| Formula | Symmetry | Case | Functional | Remark | Highest zone-center phonon [cm⁻¹] |
|---|---|---|---|---|---|
| VTiCN | R3m, rhombohedral | at 2.5 GPa | HISS | without LO-TO splitting | 767 |
| Mg2Zn3Te5 | I-4m2 | -0.75% uniaxial strain along [110] | DFT (r2SCAN) | without LO-TO splitting | 305 |
| CsTlCu2Br3Cl | P1 | +2.4% biaxial strain in the (001) plane | DFT (r2SCAN) | without LO-TO splitting | 355 |
| ordered PbZr0.5Ti0.5O3 | Cm, monoclinic | - | DFT (PBEsol) | without LO-TO splitting | 715 |
| half-Heusler TiPtGe | - | +1.6% biaxial strain in the (001) plane | DFT (r2SCAN) | without LO-TO splitting | 251 |
| MgIn2HfO6 | R3, rhombohedral | -1.5% uniaxial strain along [11-20] | hybrid DFT (HSE06) | without LO-TO splitting | 679 |
| ordered In0.2Ga0.8Sb | R3m, rhombohedral | +1.2% biaxial strain in the (0001) plane | CHGNet 0.3.0 (machine-learned potential) | without LO-TO splitting | 142 |
| alpha-titanium | - | +2.4% biaxial strain in the (10-10) plane | AM05 | without LO-TO splitting | 158 |